Compound & System & Functional & ΔE_f [eV] \\
\hline
Hf4ZrS8Te2 & neutral zirconium antisite on the hafnium site (5-fold site) in a sheet, 30-atom cell, from the pure elements & MACE-MPA-0 (machine-learned potential) & 0.16 \\